DFT results

When AlSc2Si2 [P4/mbm] is calculated with r2SCAN, for the best-conducting or the mean polarisation, the energy of the first plasmon for the polarisation of highest conductivity or averaged over polarisations is 16.47 eV.
When palladium monotelluride [P4/nmm] is calculated with r2SCAN, from the optical spectrum, the plasma frequency of the conduction electrons is 5.01 eV.
We ran r²SCAN on GaMg3H [Pm-3m] and found that its average volume per atom is 16.0 Å³ per atom.
When Na3N6F [Immm] is calculated with HSE, the theoretical E_gap is 5.59 eV.
We ran GGA-PBEsol on Sc3ErO6 [Cc] and found that its average volume per atom is 12.3 Å³ per atom.
We ran r²SCAN on Li2SrAl4 [R-3m] and found that its net spin moment is 0.00 μB/atom.
We ran r²SCAN on PdSr2Ba2O5 [Immm] and found that its net spin moment is 0.00 μB/atom.
When laitakarite (Bi4Se2S) is calculated with optB86b-vdW, the net spin moment is 0.00 μB/atom.
When BaPdAl3 [I4mm] is calculated with GGA-PBEsol, the density is 4.95 g cm⁻³ and the total DOS at the Fermi energy is 0.53 per eV per atom.
When CuNaTe [P4/nmm] is calculated with r²SCAN, the high-frequency dielectric constant ε∞ is 7.49, the lowest zone-center optical phonon frequency is -27 1/cm and the wavenumber of the highest vibrational mode at the Brillouin zone center with TO–LO splitting is 182 1/cm.
We ran r2SCAN+rVV10 on Ac2BaTe2Se [Immm] and found that its average volume per atom is 36.5 Å³ per atom.
We ran r²SCAN on AlReLu2 [Fm-3m] and found that its density is 11.70 g cm⁻³, its ΔE vs. competing phases is 212 meV per atom, its cohesive energy per atom is 5.10 eV atom⁻¹ and its total DOS at the Fermi energy is 0.49 per eV per atom.